Ni₂ScSi (P6₃/mmc, no. 194), neutral antisite nickel on the silicon sublattice (Ni_Si), 32-atom supercell; r²SCAN; mean outward relaxation of the nearest neighbours around the defect: 0.031 Å; maximum host-atom displacement: 0.044 Å
NiGe₄ (P4/nbm, no. 125), (101) slab, 7.6 Å thick layer; N12 (remark: doubtful: it includes the strain energy of another functional's geometry); surface energy σ: 0.71 J/m²
NaAg2Cl3 (I4/mmm); r²SCAN; a: 3.933 Å; lattice parameter c: 16.68 Å
ZnAgTe₂ (I4̄2d, no. 122), (110) slab, 6.6 Å thick layer; GGA-PBEsol; electronic density of states near the Fermi level (within about 0.2 eV): 1.061 states/eV per atom
spinel CdIn2O4 (Fd-3m), Co substituting for In, 12.5% Co; HSE06; a: 9.081 Å; average bond length at the dopant site (6 nearest neighbors): 1.967 Å; relative change in volume per atom: -3.515 %
Hf2Au3Cu, (110) film, about 7 Å thick, with Hg for the outermost Au; BEEF-vdW; work function: 4.48 eV
Ti2RuNi2Al5 (P4/mmm); r²SCAN; formation enthalpy: -0.60 eV/atom
wurtzite-derived zinc silicon nitride, niobium replacing silicon (Nb_Si), 1/8 substitution; GGA-PBEsol; ΔE_sub: 2.95 eV